compound	symmetry	method	result
CaHf<sub>2</sub>O<sub>5</sub>	P2<sub>1</sub>/c, no. 14	r²SCAN with independent particles and HSE06's gap	Abbe no. 49.2; spread in the absorption edge across light polarizations 0.47 eV; high-frequency dielectric constant ε<sub>∞</sub> in the independent-particle approximation 4.28; absorption coefficient at 589 nm 0.00 per μm
KLaP<sub>2</sub>S<sub>6</sub>	P2<sub>1</sub>/c, no. 14	r²SCAN+rVV10 with independent particles and HSE06's gap	Abbe no. 18.0